Within r2SCAN meta-GGA, Ti2V2Ga3 in Cmmm is found to have a n(Ti 3d) per atom summed over filled states of 3.0, an EF-referenced center of mass of the occupied Ti 3d partial DOS of -1.47 eV, a n(V 3d) per atom summed over filled states of 4.0, an EF-referenced center of mass of the occupied V 3d partial DOS of -1.49 eV, a n(Ga 4s) per atom summed over filled states of 1.1 and an EF-referenced center of mass of the occupied Ga 4s partial DOS of -7.16 eV. Within r2SCAN meta-GGA, Ni6PtCu5 in Immm is found to have a n(Ni 3d) per atom summed over filled states of 8.9, an EF-referenced center of mass of the occupied Ni 3d partial DOS of -1.67 eV, a n(Pt 5d) per atom summed over filled states of 9.1, an EF-referenced center of mass of the occupied Pt 5d partial DOS of -4.02 eV, a n(Cu 3d) per atom summed over filled states of 9.7 and an EF-referenced center of mass of the occupied Cu 3d partial DOS of -2.98 eV.